First-principles data

We ran PBEsol+D3 on a 2D sheet of Sb2Se3 in Pnma (thickness of 2 layers) and found that its CBM depth below vacuum is 4.29 eV. In experiments on Sb2Se3 (Pnma), the electron affinity is 4.15 eV.
When a (11-20) slab of AlB4As5 in R3m (3.5 Å slab) is calculated with DFT (PBEsol), the CBM depth below vacuum is 4.18 eV.
When a (11-20) slab of AlScO3 in R3c (5.1 Å slab) is calculated with DFT (PBE), the CBM depth below vacuum is 2.60 eV.
We ran DFT (PBEsol) on a (110) slab of KHS in P21/m (9.5 Å slab) and found that its CBM depth below vacuum is 1.41 eV.
We ran PBE+rVV10L on a 2D sheet of CdI2-type SnSe2 (thickness of 2 layers) and found that its CBM depth below vacuum is 5.32 eV. When SnSe2 (P-3m1) is measured, the electron affinity is 5.18 eV (n-type).
We ran r2SCAN meta-GGA on a (11-20) slab of HgCdSTe in R3m (6.7 Å slab) and found that its CBM depth below vacuum is 4.33 eV.
We ran DFT-LDA on the (010) surface of SnGeSi4 in Imm2 (4.0 Å film, hydrogen-capped) and found that its CBM depth below vacuum is 3.49 eV.
When a (100) slab of TiO2(B) in C2/m (17.6 Å slab) is calculated with DFT (PBE), the CBM depth below vacuum is 4.68 eV. In the lab, TiO2 (phase not stated) shows an electron affinity of 4.1 eV.
We ran DFT (PBE) on a (11-20) slab of Zn2HgCdS4 in P3m1 (4.0 Å slab) and found that its CBM depth below vacuum is 3.87 eV.
When a 2D sheet of TiHfS4 in P2/m (number of layers: 1) is calculated with SCAN, the CBM depth below vacuum is 5.69 eV.
We ran DFT (PBE) on a (001) slab of InAs in Pa-3 (7.5 Å slab) (remark: doubtful: the cells may differ in a second way, such as a distortion that only some of them made, so their differences needn't come from the stated change) and found that its CBM depth below vacuum is 4.07 eV. As measured, InAs (zincblende, F-43m) has an electron affinity of 4.9 eV (298 K).
We ran DFT (PBEsol) on a (110) slab of GaSb (10.8 Å slab) and found that its CBM depth below vacuum is 4.08 eV. Experiment gives it an electron affinity of 4.06 eV (single crystal, (110) face, photoelectric threshold minus gap).